Computed values

formula & case & theory & remark & result \\
\hline
dissociation of adsorbed CH$_3$F into adsorbed CH$_3$ and F on Mo(111) & - & harmonic transition-state theory on RPBE//rev-vdW-DF2 & - & log10 of the forward rate constant in s⁻¹ (200 °C) 3.0; log10 of the forward rate constant in s⁻¹ (300 °C) 4.5; log10 of the forward rate constant in s⁻¹ (400 °C) 5.6; log10 of the backward rate constant in s⁻¹ (300 °C, per site at unit coverages) -13.1; log10 of the reaction probability per collision from the gas (300 °C) -10.0 \\
the reaction CH3NH2* → CH3* + NH2* on Al-terminated Al3Ti(110) & - & harmonic transition-state theory on r²SCAN+rVV10//rev-vdW-DF2 & the same calculation in rev-vdW-DF2 missed its lab check on barriers; may include the slab's own magnetism & log10 of the forward rate constant in s⁻¹ (200 °C) -4.4; log10 of the forward rate constant in s⁻¹ (300 °C) -1.1; log10 of the forward rate constant in s⁻¹ (400 °C) 1.2; log10 of the backward rate constant in s⁻¹ (300 °C, per site at unit coverages) -7.8; log10 of the reaction probability per collision from the gas (300 °C) -8.2 \\
the reaction Zn(C2H5)(acac)* → Zn(C2H5)* + acac* on Ni(111) & acac: acetylacetonate & harmonic transition-state theory on optB88-vdW//rev-vdW-DF2 & the same calculation in rev-vdW-DF2 missed its lab check on barriers; no saddle was found on the path & log10 of the forward rate constant in s⁻¹ (200 °C) 12.9; log10 of the forward rate constant in s⁻¹ (300 °C) 13.0; log10 of the forward rate constant in s⁻¹ (400 °C) 13.1; log10 of the backward rate constant in s⁻¹ (300 °C, per site at unit coverages) 12.1; log10 of the reaction probability per collision from the gas (300 °C) 0.0 \\
reaction Ru(CH3)Cp(CO)2* + O* → Ru(CH2)Cp(CO)2* + OH* on Ru(0001) & - & harmonic transition-state theory on r²SCAN+rVV10//rev-vdW-DF2 & the same calculation in rev-vdW-DF2 missed its lab check on barriers & log10 of the forward rate constant in s⁻¹ (200 °C, per site at unit coverages) -0.6; log10 of the forward rate constant in s⁻¹ (300 °C, per site at unit coverages) 1.8; log10 of the forward rate constant in s⁻¹ (400 °C, per site at unit coverages) 3.4; log10 of the backward rate constant in s⁻¹ (300 °C, per site at unit coverages) 1.6 \\
reaction Ir(hfac)(CO)2* + O* → Ir(CO)2* + CF3C(O)2CHC(CF3)O* on Ir(111) & hfac: hexafluoroacetylacetonate & harmonic transition-state theory on r²SCAN+rVV10//rev-vdW-DF2 & the same calculation in rev-vdW-DF2 missed its lab check on barriers; only an estimate, as no saddle converged & log10 of the forward rate constant in s⁻¹ (200 °C, per site at unit coverages) -9.5; log10 of the forward rate constant in s⁻¹ (300 °C, per site at unit coverages) -5.3; log10 of the forward rate constant in s⁻¹ (400 °C, per site at unit coverages) -2.3; log10 of the backward rate constant in s⁻¹ (300 °C, per site at unit coverages) -2.6 \\
H loss from Ta(NH)F$_2$* to give TaNF$_2$* and H* on the N-terminated (10$\bar{1}$1) facet of epsilon-TaN & - & harmonic transition-state theory on optB88-vdW//rev-vdW-DF2 & the same calculation in rev-vdW-DF2 missed its lab check on barriers & log10 of the forward rate constant in s⁻¹ (200 °C) 4.7; log10 of the forward rate constant in s⁻¹ (300 °C) 6.1; log10 of the forward rate constant in s⁻¹ (400 °C) 7.2; log10 of the backward rate constant in s⁻¹ (300 °C, per site at unit coverages) -1.5 \\
CHCHCH(ads) → C$_2$H$_2$(ads) + CH(ads) on mixed-terminated (Ni/Si) NiSi(111) & - & harmonic transition-state theory on rev-vdW-DF2 & this method missed its lab check on barriers; a much lower path may exist & log10 of the forward rate constant in s⁻¹ (200 °C) -3.5; log10 of the forward rate constant in s⁻¹ (300 °C) -0.6; log10 of the forward rate constant in s⁻¹ (400 °C) 1.4; log10 of the backward rate constant in s⁻¹ (300 °C, per site at unit coverages) 0.6 \\
the reaction cyclo[C(CH3)(O)CHCHCHCH]* → CH3C(O)CHCHCHCH* on Rh(111) & - & harmonic transition-state theory on optB88-vdW//rev-vdW-DF2 & the same calculation in rev-vdW-DF2 missed its lab check on barriers & log10 of the forward rate constant in s⁻¹ (200 °C) 6.6; log10 of the forward rate constant in s⁻¹ (300 °C) 7.8; log10 of the forward rate constant in s⁻¹ (400 °C) 8.7; log10 of the backward rate constant in s⁻¹ (300 °C) 3.9 \\
cyclo[C(CH$_2$CH$_3$)(SiI)CHCHCHCH]* dissociation to (EtCp)* and SiI* over Ru/Si-terminated RuSi(110) in the CsCl structure & - & harmonic transition-state theory on optB88-vdW//rev-vdW-DF2 & the same calculation in rev-vdW-DF2 missed its lab check on barriers & log10 of the forward rate constant in s⁻¹ (200 °C) 7.6; log10 of the forward rate constant in s⁻¹ (300 °C) 8.7; log10 of the forward rate constant in s⁻¹ (400 °C) 9.4; log10 of the backward rate constant in s⁻¹ (300 °C, per site at unit coverages) 8.9 \\
H-loss step Hf(NH)(a) → HfN(a) + H(a) on the Hf/N-terminated HfN(100) slab & - & harmonic transition-state theory on rev-vdW-DF2 & this method missed its lab check on barriers; the program warned about an electronic state; the barrier may be too low, as DFT didn't follow the whole path & log10 of the forward rate constant in s⁻¹ (200 °C) 3.5; log10 of the forward rate constant in s⁻¹ (300 °C) 5.0; log10 of the forward rate constant in s⁻¹ (400 °C) 6.1; log10 of the backward rate constant in s⁻¹ (300 °C, per site at unit coverages) 5.0 \\
conversion of the ring species cyclo[CCHCHCHCH]* to cyclo[CCCHCHCH]* with release of H* onto Al/Sc-terminated Al$_3$Sc(111) & - & harmonic transition-state theory on optB88-vdW//rev-vdW-DF2 & the same calculation in rev-vdW-DF2 missed its lab check on barriers & log10 of the forward rate constant in s⁻¹ (200 °C) 0.7; log10 of the forward rate constant in s⁻¹ (300 °C) 2.8; log10 of the forward rate constant in s⁻¹ (400 °C) 4.3; log10 of the backward rate constant in s⁻¹ (300 °C, per site at unit coverages) 0.8 \\
dissociation of adsorbed COOH into adsorbed CO$_2$ and an adsorbed H atom on Al-terminated γ-TiAl(110) & - & harmonic transition-state theory on optB88-vdW//rev-vdW-DF2 & the same calculation in rev-vdW-DF2 missed its lab check on barriers & log10 of the forward rate constant in s⁻¹ (200 °C) 8.2; log10 of the forward rate constant in s⁻¹ (300 °C) 9.0; log10 of the forward rate constant in s⁻¹ (400 °C) 9.6; log10 of the backward rate constant in s⁻¹ (300 °C, per site at unit coverages) -1.4 \\
CH$_3$N(CH)CH$_3$(ads) → N(CH$_3$)$_2$(ads) + CH(ads) on mixed-terminated (Al/Ni) NiAl(110) & - & harmonic transition-state theory on r²SCAN+rVV10//rev-vdW-DF2 & the same calculation in rev-vdW-DF2 missed its lab check on barriers & log10 of the forward rate constant in s⁻¹ (200 °C) 4.5; log10 of the forward rate constant in s⁻¹ (300 °C) 6.2; log10 of the forward rate constant in s⁻¹ (400 °C) 7.3; log10 of the backward rate constant in s⁻¹ (300 °C, per site at unit coverages) 4.8 \\
reaction Ti(Cp)* → Ti(cyclo[CCHCHCHCH])* + H* on Si/Ti-terminated C54-TiSi2(131) (axes a < b < c) & - & harmonic transition-state theory on RPBE//rev-vdW-DF2 & - & log10 of the forward rate constant in s⁻¹ (200 °C) 3.1; log10 of the forward rate constant in s⁻¹ (300 °C) 4.8; log10 of the forward rate constant in s⁻¹ (400 °C) 6.0; log10 of the backward rate constant in s⁻¹ (300 °C, per site at unit coverages) 10.0 \\
the reaction Ni(dmap)2* → Ni(CH3N(CH2)CH2CH(CH3)O)(dmap)* + H* on Ni-terminated δ-Ni2Si(100) (axes b < a < c) & dmap: 1-dimethylamino-2-propoxide & harmonic transition-state theory on r²SCAN+rVV10//rev-vdW-DF2 & the same calculation in rev-vdW-DF2 missed its lab check on barriers & log10 of the forward rate constant in s⁻¹ (200 °C) 1.4; log10 of the forward rate constant in s⁻¹ (300 °C) 3.4; log10 of the forward rate constant in s⁻¹ (400 °C) 4.8; log10 of the backward rate constant in s⁻¹ (300 °C, per site at unit coverages) -2.1; log10 of the reaction probability per collision from the gas (300 °C) 0.0 \\
reaction Mo(N(CH3)2)2(NH)* + H* → Mo(N(CH3)2)(NH)* + HN(CH3)2* on Mo/N-terminated β-Mo2N(001) & - & harmonic transition-state theory on r²SCAN+rVV10//rev-vdW-DF2 & the same calculation in rev-vdW-DF2 missed its lab check on barriers; the saddle is only one stage's, and another may be higher; DFT didn't follow the whole path & log10 of the forward rate constant in s⁻¹ (200 °C, per site at unit coverages) -7.5; log10 of the forward rate constant in s⁻¹ (300 °C, per site at unit coverages) -3.6; log10 of the forward rate constant in s⁻¹ (400 °C, per site at unit coverages) -1.0; log10 of the backward rate constant in s⁻¹ (300 °C, per site at unit coverages) -1.2 \\